At the r²SCAN level, the nitrogen–silicon complex (N<sub>O</sub>–Si<sub>Hf</sub>) in HfSiO<sub>4</sub> [I4<sub>1</sub>/amd, No. 141] (net charge +3 e) (remark: such values missed their lab check, which had only other elements) shows an initial-state Hf 4f binding-energy shift from the perfect crystal (one atom 3.1 Å from the defect's centre) of 1.13 eV.
At the LDA level, Ti-doped orthorhombic Pbcn HfO<sub>2</sub> with 6.25% of cation sites doped (on a (001) polar-phase template at 0% epitaxial strain, in its own energetically favored orientation, one Hf<sub>30</sub>Ti<sub>2</sub>O<sub>64</sub> quasirandom configuration) (remark: not checked against measurements) shows an energy relative to the polar Pca21 film of 117.8 meV per formula unit.
At the TASK on r2SCAN geometries level, Bi-substituted InSb (F-43m, 3.12% Bi occupancy on the Sb site, 4.5×10²⁰ cm⁻³) (regular array of uncharged dopant atoms, r2SCAN+rVV10-optimized cell of the undoped host, spin-orbit effects omitted) (remark: not checked against measurements) shows a band velocity relative to the undoped band's (corrected for the array's band folding, conduction band, at the level that one electron per dopant would reach) of 1.01, a spectral weight kept by the unfolded band (conduction band, at the level that one electron per dopant would reach) of 99 %, a share of the band on Bi (conduction band, at the level that one electron per dopant would reach) of 1.7 % and a share of the band on the replaced atom before doping (conduction band, at the level that one electron per dopant would reach) of 1.6 %.
At the r²SCAN level, an In vacancy near where Al<sub>2</sub>O<sub>3</sub> meets the cation-terminated (001) face of In<sub>0.5</sub>Ga<sub>0.5</sub>As (9.3 Å into the In0.5Ga0.5As from interface 2, the lower cation-terminated (001) face of In0.5Ga0.5As against Al2O3, at a site bonded to 4 As) (remark: one site in one model; one charge is only metastable; the defect moves or rebonds away from this site; not converged with the cell's size; the same calculation in HSE06 missed its lab check) shows a transition level above valence band of In0.5Ga0.5As (+1/0) of 0.42 eV and a transition level above valence band of In0.5Ga0.5As (0/-1) of -0.09 eV.
According to optB88-vdW on rev-vdW-DF2 geometries, an ordered monolayer of the amine C6H7N (R-NH2 → RNH2*, R = phenyl) on bare NiAl(110) (remark: this kind of calculation missed its lab check) has a packing density with the lowest energy per molecule (out of 3.46 and 4.33) of 3.46 molecules/nm².
At the r2SCAN with semicore states level, an O atom (bonded to 3 Ga at 1.86 to 2.02 Å) (the lower in coupling of 2 such) in amorphous Ga<sub>2</sub>O<sub>3</sub> (pristine structure from quench run 6) (remark: such values missed their lab check; a learned potential made the glass) shows a quadrupole coupling C_Q of ¹⁷O of 5.18 MHz.
According to r2SCAN+rVV10//rev-vdW-DF2, the step Si<sub>3</sub>H<sub>8</sub>* → SiH<sub>3</sub>SiH<sub>2</sub>SiH<sub>2</sub>* + H* on F-precovered CsCl-type RuSi(110) (Ru/Si termination, 12.3 F nm⁻²) (in-plane cell area 0.97 nm²) (remark: the same calculation in rev-vdW-DF2 missed its lab check on clean surfaces' barriers; the surface itself rearranges; the layer rearranges into a lower form than its reference; an adsorbed state may be short-lived; it may split as it lands; the layer has a lower arrangement that the search missed; counts from the reactant's rearranged layer; may include a further rebuilding of the surface) has an activation barrier from the adsorbed reactant of 0.45 eV.
At the LAK ΔSCF on r2SCAN geometries level, an O atom (of a hydroxyl; neighbours Zn at 2.11 Å (which has 5 O), Zn at 2.13 Å (4 O), In at 2.32 Å (5 O); H at 0.989 Å; 0.99 Å from the defect) at interstitial H (charge +1; as a hydroxyl; nearest metals Zn at 2.4 Å, Zn at 2.5 Å, Zn at 2.6 Å, In at 2.7 Å and Zn at 3.0 Å) in indium zinc oxide (amorphous, 1 In per 2 Zn) (remark: a learned potential made the glass; without the cell's charged background, about 0.2 eV higher per unit of positive charge) shows a core-level O 1s binding-energy shift (relative to its element's mean in the defect-free film) of 1.56 eV.
At the HISS level, nickel incorporated on the germanium sublattice in rutile GeO<sub>2</sub> [P4<sub>2</sub>/mnm, No. 136] (total magnetic moment 1 μB for q = -1 and 2 μB for q = -2) (remark: this method missed its lab check) shows a transition level above valence band (-1/-2) of 2.51 eV and a transition level below conduction band (-1/-2) of 2.53 eV.
According to r2SCAN molecular dynamics, the recoil ejection of HfCl4 from the surface of initially bare amorphous HfO<sub>2</sub>, with O replaced by 2 Cl at 2.5 per nm² (single trajectory, E<sub>recoil</sub> = 12.88 eV, HfCl<sub>4</sub> with its bridging ligands kicked collectively along the outward normal, 2 Hf–O + 4 Cl–Hf bonds to the surface, Hf depth 2.38 Å below the top atom, cell area 1.19 nm², 0 K) (remark: may be off, as the trajectory didn't conserve energy well; a learned potential made the glass) has a rise of the HfCl4 (at 287.03 fs) of 3.51 Å.
At the r²SCAN level, the (01-12) surface of TaN [P-6m2] (WC-type structure, 16.3 Å slab, relaxed in the 1×1 cell, cut between atomic planes 0.42 Å apart, with N outermost on one side and Ta on the other, on the side cut with N outermost, for the Ta atom 1.89 Å below the outermost atom) (remark: r2SCAN probably overstates the clean faces' magnetism) shows an outward displacement from the bulk site of 0.11 Å, a lateral displacement from the bulk site of 0.02 Å, a Bader charge of 1.84 e, a shortest Ta-N distance of 2.129 Å and an atomic magnetic moment of 0.00 μB.
At the r²SCAN level, the scandium–beryllium complex (Sc<sub>Ga</sub>–Be<sub>i</sub>) in wurtzite GaN [P6<sub>3</sub>mc, No. 186] (charge +2, Cs symmetry, local vibrational mode: the highest of 7, mainly a stretch of N-Be) shows a harmonic wavenumber of 912 cm-1 and a harmonic wavenumber (¹⁵N in place of ¹⁴N at an N 1.63 Å from the defect's Be) of 905 cm-1.
At the HISS level, C at the Ga site near the GaN(0001) interface with Al<sub>2</sub>O<sub>3</sub> on top (1.3 Å inside GaN from interface 1, Al<sub>2</sub>O<sub>3</sub>/GaN on the (0001) Ga face) (remark: one site in one model; one charge is only metastable; the same calculation in HSE06 missed its lab check) shows a transition level above valence band of GaN (0/-1) of 4.20 eV.
According to HSE06, N_O near the a-Al<sub>2</sub>O<sub>3</sub>/a-In<sub>3</sub>GaZn<sub>2</sub>O<sub>8</sub> interface (at a depth of 2.4 Å in amorphous In<sub>3</sub>GaZn<sub>2</sub>O<sub>8</sub> from interface 1, with 2 Ga and 1 Zn nearest neighbors) (remark: one site in one model) has a net spin moment (charge state 0) of 1 μB, a length of the N atom's shortest bond, to Ga (charge state 0) of 1.860 Å, an intrinsic atomic orbital (IAO) charge of the N atom (charge state 0) of -0.77 e and a largest Hirshfeld spin of one atom, on N (charge state 0) of 0.78 μB.
At the r2SCAN+rVV10 level, the etch step CHF3(g) → CHF2 (on 1 O and 1 Ru) + F (on 1 Ru) (CHF3 breaking its C-F bond) on pristine RuO<sub>2</sub>(110) surface (surface area of 1.18 nm² per cell) (remark: not checked against measurements; r2SCAN+rVV10's magnetism here may be an artefact) shows an adsorption energy before reaction (negative if bound) of -0.80 eV and a reaction energy (from the separated reactants to the product) of -2.09 eV.
According to transition-state theory on r2SCAN+rVV10, the reaction OMe* → H2C=O* + H* (ligand's decomposition on a metal; following MeOH → OMe* + H) on clean aluminum (111) surface (A = 1.10 nm² per surface cell) has a log10 of the rate constant of crossing the barrier in s⁻¹ (100 °C) of -10.9, a log10 of the rate constant of crossing the barrier in s⁻¹ (200 °C) of -6.0, a log10 of the rate constant of crossing the barrier in s⁻¹ (300 °C) of -2.7 and a log10 of the rate constant of crossing the barrier in s⁻¹ (400 °C) of -0.5.
According to r2SCAN-D4//ωB97X-D3(BJ), the pre-reactive complex for the protonolysis reaction MoO<sub>2</sub>Br<sub>2</sub> + CH<sub>3</sub>CH<sub>2</sub>OH → MoO<sub>2</sub>(CH<sub>3</sub>CH<sub>2</sub>O)Br + HBr in the gas phase (S = 0) (remark: not checked against measurements) has an enthalpy at 298 K relative to the separated reactants of -43.5 kJ/mol.
At the rev-vdW-DF2 level, the band of the bend of OH bonded to Ga (one mode per cell) at the reacting site after the step Ga-O-H* + HfCl4 → Ga-O-HfCl3* + HCl (earlier: GaMe3 binds at O-H and loses Me as CH4, then H2O replaces the grafted group's Me with OH, releasing CH4 (twice)) on alpha-cristobalite SiO<sub>2</sub> (101) surface carrying 4.9 × 10¹⁴ single silanols/cm² (in-plane cell area of 1.6 nm²) (remark: such values missed their lab check in r2SCAN+rVV10; the product may have lower forms) shows a harmonic wavenumber of 875 cm-1.
According to r²SCAN, V_N near the Si<sub>3</sub>N<sub>4</sub>/Si(001) interface (2.1 Å deep in a-Si<sub>3</sub>N<sub>4</sub>, measured from interface 1) (remark: one site in one model; shallow levels aren't counted; a lower state of another sort isn't counted) has a stable charge with the Fermi level at the VBM of Si of 1 e and a stable charge with the Fermi level at the CBM of Si of 0.00 e.
At the level of a mean-field microkinetic model on rev-vdW-DF2 (worse than guessing on published processes), Rh thermal ALD on Rh(211) with CpRh(cod) as precursor and O<sub>3</sub> as co-reactant (doses: 10 Pa for 2 s then 100 Pa for 10 s, with 5 s purges, cod: 1,5-cyclooctadiene) (remark: this model missed its lab check; depends on steps whose barriers are unknown; every site acts as a step edge in the model; the precursor already loosens a ligand as it lands; the model has no sink for the precursor's carbon, so any that stays limits growth; no sign that the precursor is stable; crowding rests on a rough rule; saturation is unsure, as dense layers rebuild the surface; the precursor may go on decomposing, so the real window may end far lower; the film may be impure) shows a highest temperature of the ALD window (scanned from 50 to 400 °C) of 400 °C.
According to RPBE, Mg diffusion along the Σ9 (221)[1-10] symmetric tilt grain boundary in fcc Cu (remark: the same calculation in r2SCAN missed its lab check; may depend on the cell's width) has an activation energy in the easiest direction minus the bulk's of -0.82 eV and an activation energy in the easiest direction minus the bulk's, plus the segregation energy of -1.09 eV.
At the harmonic transition-state theory on RPBE//rev-vdW-DF2 level, the reaction SiCl4* → SiCl3* + Cl* on Si-terminated MnP-type RhSi(011) (axes b < a < c) precovered with 3.8 PF3 per nm² (in-plane cell area 1.58 nm²) (remark: may be too fast, as any rise to the separated fragments isn't counted) shows a log10 of the reaction probability per collision from the gas (300 °C, if the layer doesn't block it) of -27.0.
According to PBEsol ΔSCF on HSE06 geometries, an O atom (bonded to 2 Si at 1.64 to 1.66 Å with an angle of 154°; 2.2 Å from the defect's centre; 0.5 Å into the amorphous SiO2 from the interface) at a regular Si-Si bond with added F (charge -1; 0.3 Å into the amorphous SiO2 from the interface) in a stack of SiO2 on Si(001) (remark: atoms' shifts narrowly missed their lab check; one small model of the interface; the passivant doesn't stay bonded at the defect) has a core-level O 1s binding-energy shift (relative to the mean line inside the amorphous SiO2 without the defect) of -1.40 eV, an initial-state part of the O 1s shift (relative to the mean line inside the amorphous SiO2 without the defect) of -0.20 eV and a final-state (screening) part of the O 1s shift (relative to the mean line inside the amorphous SiO2 without the defect) of -1.20 eV.
At the HSE06 (relaxed in HSE06) level, interstitial H in amorphous In-Hf oxide (In:Hf = 5:1) (Fermi level at the conduction band minimum, against ½H2) (remark: a learned potential made the glass; not checked against measurements) shows a standard deviation over sites of the formation energy (charge +1) of 0.18 eV and a standard deviation over sites of the formation energy (charge -1, counting only the hydride at -1) of 0.31 eV.